DFT-PBE run on AgZr2 in I4/mmm, (001) slab, 12.1 Å thin film finished: mean distance to the nearest neighbour = 3.010 Å, distance between the film's outermost nuclei = 9.843 Å, shortest distance between two atoms = 3.002 Å
DFT-PBEsol run on PtNiGe2 in P21/c, (010) surface, 5.9 Å film finished: mean distance to the nearest neighbour = 2.372 Å, distance between the film's outermost nuclei = 4.824 Å, shortest distance between two atoms = 2.325 Å
DFT-PBEsol run on Cs2InAlBr4Cl2 in I4/mmm, (100) slab, 15.8 Å thin film (remark: doubtful: the cells may differ in a second way, such as a distortion that only some of them made, so their differences needn't come from the stated change) finished: mean distance to the nearest neighbour = 2.658 Å, distance between the film's outermost nuclei = 19.09 Å, shortest distance between two atoms = 2.168 Å
DFT-PBEsol run on monoclinic GaAlO3, (001) slab, 22.2 Å thin film finished: mean distance to the nearest neighbour = 1.799 Å, distance between the film's outermost nuclei = 21.22 Å, shortest distance between two atoms = 1.739 Å
DFT-PBEsol run on Sc2TiSiO7 in Cm, (010) surface, 8.7 Å film finished: mean distance to the nearest neighbour = 1.770 Å, distance between the film's outermost nuclei = 7.652 Å, shortest distance between two atoms = 1.622 Å
rev-vdW-DF2 run on Ge2BiSb3Te8 in Pm, 2D sheet, thickness of 2 layers finished: mean distance to the nearest neighbour = 2.980 Å, height between the outermost atoms = 25.09 Å, mean spacing of the layers = 13.95 Å
PBE+D3(BJ) run on In4Te2SeS in Pm, 2D sheet, 1 ML finished: mean distance to the nearest neighbour = 2.668 Å, height between the outermost atoms = 5.814 Å, lattice constant a = 4.133 Å, lattice constant b = 7.106 Å
DFT-PBEsol run on rock-salt ZnO in Fm-3m, (001) surface, 6.4 Å film finished: mean distance to the nearest neighbour = 2.120 Å, distance between the film's outermost nuclei = 4.297 Å, shortest distance between two atoms = 2.102 Å
DFT-PBEsol run on Li2PtGa in F-43m, (110) surface, 6.3 Å film finished: mean distance to the nearest neighbour = 2.520 Å, distance between the film's outermost nuclei = 4.818 Å, shortest distance between two atoms = 2.426 Å
DFT-r2SCAN run on Sr4MgZnN4 in Cmmm, (100) slab, 8.1 Å thin film finished: mean distance to the nearest neighbour = 2.164 Å, distance between the film's outermost nuclei = 5.941 Å, shortest distance between two atoms = 1.843 Å
DFT-PBEsol run on CdZnO2 in Pmn2_1, (100) slab, 10.2 Å thin film finished: mean distance to the nearest neighbour = 1.983 Å, distance between the film's outermost nuclei = 8.851 Å, shortest distance between two atoms = 1.877 Å
DFT-PBEsol run on Ga6Se5S, sheet (remark: doubtful) finished: mean distance to the nearest neighbour = 2.425 Å
r2SCAN+D3(BJ) run on W4SSe7 in Cm, sheet, 2 layers finished: mean distance to the nearest neighbour = 2.487 Å, height between the outermost atoms = 9.921 Å, mean spacing of the layers = 6.544 Å
DFT-PBEsol run on LiScTe4 in P21/c, (001) surface, 10.4 Å film finished: mean distance to the nearest neighbour = 2.794 Å, distance between the film's outermost nuclei = 8.595 Å, shortest distance between two atoms = 2.769 Å
DFT-PBE run on NiSnAs2 in R3m, (11-20) surface, 8.0 Å film finished: mean distance to the nearest neighbour = 2.457 Å, distance between the film's outermost nuclei = 5.846 Å, shortest distance between two atoms = 2.304 Å
DFT-PBE run on BaSrMg2 in Cm, (010) slab, 4.1 Å thin film finished: mean distance to the nearest neighbour = 3.427 Å, distance between the film's outermost nuclei = 3.195 Å, shortest distance between two atoms = 3.200 Å